Au$_2$Ba in P6/mmm (element: Ba) was studied in PBEsol, harmonic, where its one-dimensional root mean square displacement of barium atoms at 298 K (PBEsol) equals 0.115 angstrom. Within PBEsol, harmonic, BaPd2As2 in P4/mmm (element: Ba) is found to have a one-dimensional root mean square displacement of barium atoms at 298 K (PBEsol) of 0.098 angstrom.